We ran r²SCAN+rVV10 on the etch step (*C)2(*CH)CH + NF2(g) → (*C)2(*CH)C• + NHF2(g) (NF2• taking H) on H-terminated diamond(100)-(2×1), one H per dimer atom (1.01 nm² cell) and found that its N-H distance at the transition state (a bond that the reaction forms) is 1.13 Å, its C-H distance at the transition state (a bond that the reaction breaks) is 1.60 Å and its lower bound on the transition state's imaginary frequency is 255 cm-1.